La2YCl9 (P63) / HSE06 hybrid DFT / calculated bandgap: 6.22 eV
triclinic Ru3RbO6 (P-1) / r2SCAN+rVV10 / calculated bandgap: 0.23 eV